DFT results

amorphous SiO2 with 4.1 OH/nm², band of the Si-O stretch of OH bonded to Si (mixed with the bend of OH bonded to Si; the higher in wavenumber of 2 such; one mode per cell) at the reacting site before the step O-H* + O-Ru(C5H5)* → (O)2Ru* + CpH (earlier: RuCp2 binds at O-H and loses Cp as CpH), simulation cell of 1.5 nm² by rev-vdW-DF2 (remark: one small patch, and a learned potential made the glass) => mean bond distance of the stretching bonds 1.606 Å